- ZnInGaO4 (indium gallium zinc oxide) (space group No. 160), K atom occupying an In lattice site: r2SCAN with HSE06 band edges (remark: further charges may be stable) unpaired electrons (charge -1) 1, unpaired electrons (charge -2) 0.00
- Sr2ZnMoO6 (space group I4/m), Mo vacancy: r2SCAN with HSE06 band edges unpaired electrons (charge +4) 0.00, unpaired electrons (charge +3) 1, unpaired electrons (charge +2) 0.00, unpaired electrons (charge +1) 1, unpaired electrons (charge 0) 0.00, unpaired electrons (charge -2) 0.00
- Ag2Zr(SeO3)2F2 (space group No. 64), Cl atom occupying an O lattice site, site 8f at 0 0.24 0.92: r2SCAN with HSE06 band edges unpaired electrons (charge +1) 0.00, unpaired electrons (charge 0) 1, unpaired electrons (charge -1) 0.00
- InGa3N4 (space group No. 215), Mg atom occupying an In lattice site: r2SCAN with HSE06 band edges (remark: further charges may be stable) unpaired electrons (charge 0) 1, unpaired electrons (charge -1) 0.00
- MgPt3O6 (space group No. 65), F atom occupying an O lattice site, site 4j at 0 0.15 0.5: r2SCAN with HSE06 band edges (remark: further charges may be stable) unpaired electrons (charge +1) 0.00, unpaired electrons (charge -1) 2
- hexagonal diamond silicon, Cu in an interstitial position: r2SCAN with HSE06 band edges unpaired electrons (charge +1) 0.00, unpaired electrons (charge 0) 1
- InAl3Sb4 (space group P-43m), interstitial Al: r2SCAN+rVV10 with HSE06 band edges (remark: further charges may be stable) unpaired electrons (charge +3) 0.00, unpaired electrons (charge +2) 1, unpaired electrons (charge +1) 0.00
- K2ThSeS2 (space group C2/m), N on Se's site: r2SCAN+rVV10 with HSE06 band edges (remark: further charges may be stable) unpaired electrons (charge +2) 1, unpaired electrons (charge +1) 0.00, unpaired electrons (charge -1) 0.00
- MgTi2O2(PO4)2 (space group No. 14), Al atom occupying a Ti lattice site: r2SCAN with HSE06 band edges unpaired electrons (charge +2) 1, unpaired electrons (charge +1) 0.00, unpaired electrons (charge 0) 1, unpaired electrons (charge -1) 0.00
- tetragonal hafnium oxide, native Hf interstitial: r2SCAN with HSE06 band edges (remark: further charges may be stable) unpaired electrons (charge +4) 0.00, unpaired electrons (charge +3) 1, unpaired electrons (charge +2) 0.00, unpaired electrons (charge +1) 1, unpaired electrons (charge 0) 0.00
- CrO3 (chromium trioxide) (space group No. 40), Cl atom occupying an O lattice site, site 4b at 0.25 0.28 0.13: r2SCAN+rVV10 with HSE06 band edges unpaired electrons (charge +1) 0.00, unpaired electrons (charge 0) 1
- andalusite (Al2SiO5), Si-on-Al antisite defect, site 4g at 0.13 0.36 0: r2SCAN with HSE06 band edges (remark: further charges may be stable) unpaired electrons (charge +1) 0.00, unpaired electrons (charge 0) 1
- K4Na2Si6O15 (space group No. 15), P atom occupying a Si lattice site, site 8f at 0.07 0.25 0.89: r2SCAN with HSE06 band edges unpaired electrons (charge +1) 0.00, unpaired electrons (charge 0) 1, unpaired electrons (charge -1) 0.00
- CaSi2O5 (space group No. 2), native Si interstitial: r2SCAN with HSE06 band edges unpaired electrons (charge -2) 0.00
- CsCdP3O9 (space group Pnma), interstitial Cd: r2SCAN with HSE06 band edges (remark: further charges may be stable) unpaired electrons (charge +2) 0.00, unpaired electrons (charge +1) 1, unpaired electrons (charge 0) 0.00
- zinkosite (zinc sulfate), Zn vacancy: r2SCAN with HSE06 band edges (remark: By its imaginary polar vibration the perfect crystal would distort at 0 K, and these numbers are for the undistorted form) unpaired electrons (charge -1) 1, unpaired electrons (charge -2) 0.00